Calculated properties

Q: What does transition-state theory on optB88-vdW//r2SCAN+rVV10 (no better than guessing on published processes) give for the initial uptake of (cyclopentadienyl)tris(dimethylamido)hafnium after the inhibitor diethyl sulfide (100 Pa; a layer with a one-molecule gap in each cell wherever it stays) on bare Ru(0001) surface relative to amorphous HfO<sub>2</sub> with 6.7 OH nm⁻² (precursor pressure of 10 Pa) (remark: r2SCAN+rVV10 missed its lab check on sticking probabilities; first steps on ideal surfaces, not a film's selectivity; one patch of a glass that a learned potential made; this approach missed its lab check on selectivity; uptake on Ru(0001) is rough)?
A: The log10 of the uptake rate ratio of Ru(0001) to HfO<sub>2</sub> at 150 °C is 0.0, the log10 of the uptake rate ratio of Ru(0001) to HfO<sub>2</sub> at 250 °C is -1.4 and the log10 of the uptake rate ratio of Ru(0001) to HfO<sub>2</sub> at 350 °C is -2.8.